Simulation summary

LiTiPb2O6 in #87 | DFT-r2SCAN | formation energy -1.71 eV/atom
In2Ga2SSe3 in #6, -2.4% (001) biaxial strain | N12-SX | calculated minimum direct band gap 2.157 eV
SnTiCl6 in #225 | DFT-r2SCAN | direction-averaged hole mass mh (harmonic mean) 0.333 m_0 | median energy of optical excitations 3.617 eV
Ir12Co2Ni in #87, +1.6% (001) biaxial strain | DFT-PBEsol | volume per atom 13.6 Å3/atom